According to rev-vdW-DF2, adsorbed Cu cluster of size n = 4 on Si(110) whose top Si atoms each carry one H (best structure from the search, no reaction with the substrate) (remark: the same calculation in r2SCAN+rVV10 missed its lab check; rests on an intact structure that is metastable against reacting with the surface) has an island binding energy per atom with respect to well-separated adatoms (> 0 if bound) of 0.75 eV, an E_detach (one atom to an isolated adatom) of 1.37 eV, an E_form per atom (vs. bulk metal) of 1.50 eV, an Eb = (E_slab + n E_atom − E_cluster/slab)/n of 2.10 eV and an E_frag (2 + 2 atoms, fragments adsorbed) of 1.32 eV. According to RPBE, a 5-atom W cluster on bare Ti-terminated TiN(111) (best structure from the search, no reaction with the substrate) (remark: the same calculation in r2SCAN+rVV10 missed its lab check; the program warned about an electronic state; the slab's magnetism may be an artefact) has an island binding energy per atom with respect to well-separated adatoms (> 0 if bound) of 1.20 eV and an E_detach (one atom to an isolated adatom) of 1.23 eV. At the r²SCAN+rVV10 level, a 3-atom Mo cluster on α-cristobalite SiO2(101) with 4.9 single silanols per nm² (lowest form found, unreacted with the surface) (remark: this method missed its lab check; rests on an intact structure that is metastable against reacting with the surface; the flat form isn't level) shows an island binding energy per atom with respect to well-separated adatoms (> 0 if bound) of 1.57 eV, an E_form per atom (vs. bulk metal) of 4.04 eV and an Eb = (E_slab + n E_atom − E_cluster/slab)/n of 1.95 eV. According to RPBE, 6-atom W cluster on the Cu(111) surface (best structure from the search, no reaction with the substrate) (remark: the same calculation in r2SCAN+rVV10 missed its lab check; a larger cell may hold a lower, longer shape; rests on an intact structure that is metastable against reacting with the surface) has an island binding energy per atom with respect to well-separated adatoms (> 0 if bound) of 2.78 eV, an E_detach (one atom to an isolated adatom) of 3.51 eV, an E_form per atom (vs. bulk metal) of 2.25 eV, an Eb = (E_slab + n E_atom − E_cluster/slab)/n of 5.40 eV, an E_frag (4 + 2 atoms, fragments adsorbed) of 3.53 eV and an E_frag (3 + 3 atoms, fragments adsorbed) of 2.86 eV.